formula	symmetry	method	G [GPa]	modulus of elasticity [GPa]
orthorhombic Fe1 O4 W1	Cmmm	r²SCAN+U	107	278
tetragonal Al1 Be1 Ga1 N4 Si1	I-4	DFT (r2SCAN)	148	363
tetragonal C4 Cr4 Th1	I4/m	DFT (r2SCAN)	108	270
NdZrSb	I4/mmm	DFT (r2SCAN)	40	103